| crystal | space group | system | theory | E_vac − E_VBM [eV] |
|---|---|---|---|---|
| Tl₂Te₃ | No. 15 | (101̄) facet | r2SCAN+rVV10 | 4.82 |
| In2AlSb3 | I-4m2 | (116) surface | r2SCAN+rVV10 | 4.88 |
| Na₃GdI₂Br₄ | No. 14 | (010) facet | DFT-r2SCAN | 6.86 |
| AgB3O5 | Pna21 | (100) surface | DFT-r2SCAN | 7.26 |
| CdIn2Br4 | Pbam | (110) surface | DFT-r2SCAN | 5.57 |
| Rb2TaNiS4 | C2/c | (001) surface | r2SCAN+rVV10 | 3.77 |
| CaCuF₄ | No. 140 | (112) facet | r2SCAN+U+rVV10 | 8.16 |
| CdPtF₆ | No. 148 | (011̄2) facet | DFT-r2SCAN | 8.51 |